- rhombohedral Fe₃V₂Sb(PO₄)₆ (R3, no. 146): r2SCAN+U Fe spin moment magnitude (with SOC) 4.00 Bohr magnetons, V spin moment magnitude (with SOC) 2.27 Bohr magnetons, total spin magnetic moment with spin-orbit coupling 5.00 μB per formula unit
- monoclinic Mg₄SiS₆ (Cc, no. 9): DFT-r2SCAN G-modulus 21.1 GPa, Young's modulus 54.0 GPa, Poisson's ratio 0.28, mass density 2.22 g/cc, modulus of hydrostatic compression 40.9 GPa, universal anisotropic index 0.19
- monoclinic LiSrAlF₆ (lithium strontium aluminum fluoride) (P2₁/c, no. 14): DFT-HSE06 calculated band gap 9.74 eV; vs experiment: LiSrAlF6 (P-31c): optical gap = 10.4 eV (optical absorption edge)
- tetragonal LiMgRhF₆ (lithium magnesium rhodium fluoride) (P4₂nm, no. 102): r2SCAN shifted to the HSE06 gap ordinary index no at 589 nm (E ⊥ c) 1.57, refractive index at 589 nm for light polarized along c 1.62